Computed values

SiO2-capped Si0.75Ge0.25(001) pseudomorphically strained to silicon, Si atom (bonded to 1 H at 1.66 Å, 3 Si at 2.32 to 2.33 Å and 1 Ge at 2.57 Å; bonded to the added H; 8.0 Å into the Si0.75Ge0.25 from the other interface) at interstitial H (charge -1; 8.9 Å into the Si0.75Ge0.25 from the interface) in a stack by PBEsol ΔSCF on HSE06 geometries (remark: atoms' shifts narrowly missed their lab check; one small model of the interface; the alloy is an ordered stand-in; the frozen core made Si's shifts 12% too large in test molecules) => XPS binding-energy shift of Si 2p from the same atom's defect-free value -0.40 eV, initial-state part of the defect-induced Si 2p BE shift (same atom, with vs. without the defect) -0.43 eV, final-state (screening) contribution to the Si 2p binding energy shift relative to the same atom in the defect-free structure 0.03 eV
amorphous oxide with a metal composition of In:Ga:Zn = 5:1:3, O atom (bonded to 1 Ga and 3 Zn at 1.87 to 2.11 Å), defect-free, quenched sample 5 by LAK on r²SCAN geometries (remark: such values missed their lab check; a learned potential made the glass; the sign means little, as η is near 1) => nuclear quadrupole coupling constant C_Q of ¹⁷O -2.68 MHz
initially bare Si(100), with buckled dimers (p(2×2)), after adding 10.2 Cl per nm², one impact of a neutral 15 eV Ar atom, incident along the normal, aimed at a point 0.1 Å from the highest Si atom, on a line that passes 1.85 Å from Cl 1.0 Å above the top and 0.10 Å from Si at the top, slab at 0 K, depths below the host's highest atom, negative above it by r²SCAN molecular dynamics (remark: one trajectory, not a mean) => projectile's kinetic energy 1.3 fs into the simulation 15.02 eV, projectile's kinetic energy 8.9 fs into the simulation 14.91 eV, projectile's kinetic energy 16.7 fs into the simulation 14.04 eV, projectile's kinetic energy 24.9 fs into the simulation 10.43 eV, projectile's kinetic energy 35.9 fs into the simulation 2.50 eV, projectile's kinetic energy 38.4 fs into the simulation 1.22 eV
clean GaN(10-10), ordered monolayer of the carboxylic acid C13H10O2 (R-COOH → RCOO* + H*, R = biphenyl-4-yl, H* on a surface anion), 2.43 molecules per nm², 2 per cell by rev-vdW-DF2 (remark: this kind of calculation missed its lab check; such changes were mostly too negative) => work function shift relative to the uncoated surface, from the vacuum potential step in the absence of band bending -1.22 eV
amorphous Ga-Zn oxide (Ga:Zn = 5:1), Ga atom (bonded to 5 O; 3.28 Å from the defect) at an O vacancy with one H 2.9 Å away (charge -1; as H on metal; the missing O was bonded to 3 Ga; the metals nearest to the vacant site are Ga at 1.5 Å, Ga at 1.6 Å, Ga at 2.1 Å, Ga at 3.1 Å and Ga at 3.5 Å) by LAK on r²SCAN geometries (remark: such values missed their lab check; a learned potential made the glass; metals trap two of the electrons) => ⁷¹Ga quadrupolar coupling constant C_Q 21.6 MHz
Hf1 O4 Zr1 (space group Pc), pair made of a Mg-for-Hf substitution and a N-for-O substitution, polar orthorhombic phase, Hf and Zr in alternate (001) planes, charge +3, at a 3-fold site of O, C1 symmetry by HSE06 at r²SCAN's lattice => ⟨d(N–O)⟩ over 2 O neighbors of the defect N 1.244 Å
free-standing (001) slab of monoclinic (P21/c) ZrO2 with 6 cation layers, 2×1 cell, bare, doped with 1 Sr for Zr and 1 O vacancy per 54 Å² cell, dopants in the second cation layer by r²SCAN+rVV10 (remark: not checked against measurements) => average ECN of Sr 6.4, average length of the bonds formed by strontium 2.465 Å, average Bader charge on the strontium atoms 1.59 e, separation of the closest Sr–V_O pair 1.91 Å, average bond vector change in regions remote from the dopants 0.01 Å
decomposition of adsorbed WO2Cl2 to adsorbed WO2Cl and adsorbed Cl on silicon-terminated tetragonal WSi2(112) with 8.0 preadsorbed chlorine atoms per square nanometer, 1.24 nm² cell by optB88-vdW//rev-vdW-DF2 (remark: the same calculation in rev-vdW-DF2 missed its lab check on clean surfaces' barriers; the layer has a lower arrangement that the search missed; the saddle has no imaginary mode on a rigid slab; the surface itself rearranges; the layer rearranges into a higher form than its reference, and a lower one may exist; may include a further rebuilding of the surface) => transition-state energy referenced to the vapor-phase reactant -0.47 eV, ΔE_a,app (covered − clean), with gas-phase reference states 1.77 eV
a free-standing (001) film of 6 cation layers cut from monoclinic (P21/c) HfO2, 2×1 cell, bare, doped with 2 Sc for Hf and 1 O vacancy per 53 Å² cell, dopants in the second cation layer by PBEsol on r²SCAN+rVV10 geometries (remark: not checked against measurements) => solution energy of Sc taking up bixbyite Sc2O3 and giving off monoclinic HfO2 0.605 eV per Sc, E_vac offset change vs. undoped film (dopant-side face − far face) -0.39 eV
α-cristobalite SiO2(101) with 4.9 single silanols per nm², reaction O-SiH2(NMe2)* + NH3 → O-SiH2(NH2)* + HNMe2 (co-reactant's ligand exchange; following O-H* + SiH2(NMe2)2 → O-SiH2(NMe2)* + HNMe2; the grafted Si is bonded to one O of the surface), 1.63 nm² cell by r²SCAN+rVV10 => length of the new silicon–nitrogen bond in the reaction product 1.72 Å, length of the new hydrogen–oxygen bond in the reaction product 0.99 Å
Co at the coincidence interface of Cu(111) with Al-terminated wurtzite AlN(0001), one solute atom per 0.72 nm², matched at 13:9 surface cells, rotated by 13.9°, AlN strained by -2.2% and -2.2% by DFT-PBEsol (remark: the same calculation in r2SCAN missed its lab check; an idealized interface, with no sites tried inside the AlN; the host has moments that may be an artifact; the conductor would break within itself first) => Rice-Wang change in cleavage work per impurity atom (negative when embrittling), impurity left on the Cu side of the cleaved interface 0.13 eV
gaseous i-C3F7, name: heptafluoroisopropyl radical by G0W0@ωB97X-D3(BJ)//ωB97X-D3(BJ) (remark: not checked against measurements) => binding energy of occupied level 7, counted from the highest, with levels of like energy grouped 17.9 eV, binding energy of occupied level 8, counted from the highest, with levels of like energy grouped 18.8 eV, binding energy of occupied level 9, counted from the highest, with levels of like energy grouped 20.5 eV, binding energy of occupied level 10, counted from the highest, with levels of like energy grouped 21.0 eV, binding energy of occupied level 11, counted from the highest, with levels of like energy grouped 21.5 eV, binding energy of occupied level 12, counted from the highest, with levels of like energy grouped 21.7 eV
one phosphorus atom adsorbed on a 1T-phase HfS2 monolayer by HSE06//r²SCAN+rVV10 (remark: the same calculation in r2SCAN+rVV10 missed its lab check on barriers) => activation energy for adatom hopping along the easiest direction 0.451 eV
TaN (space group P-62m), C trapped at a vacancy of N, C next to 5 Ta, including the vacancy's formation, C taken from CH4 with release of H2, removed N referred to the pure element by r²SCAN+rVV10 on rescaled r²SCAN geometries (remark: not checked against measurements) => solution energy without ZPE correction 2.63 eV, E_sol incl. r2SCAN ZPE 2.09 eV
baddeleyite (ZrO2), pair made of a Si-for-Zr substitution and a Si-for-Zr substitution, charge +1, C1 symmetry, local vibrational mode: the 3rd highest of 3, mainly a stretch of O-Si by HSE06 at r²SCAN's lattice (remark: its lab check passed, but had no case like this) => ω_harm (72-site cell, 1 k-point) 892 1/cm
(0001) LaF3, ligand transfer F* + SiI4 → I* + SiFI3, which hands I to a top La atom (originally bonded to 9 F), 1.33 nm² cell by transition-state theory on RPBE//r²SCAN+rVV10 (remark: r2SCAN+rVV10 missed its lab check on barriers; other bonds change too; this method's largest rise lies between other states) => log10 of the rate of passing over the activation barrier in s⁻¹ per available site, gas reactant at 1 Torr, 150 °C -14.6, log10 of the rate of passing over the activation barrier in s⁻¹ per available site, gas reactant at 1 Torr, 250 °C -11.8, log10 of the rate of passing over the activation barrier in s⁻¹ per available site, gas reactant at 1 Torr, 350 °C -9.9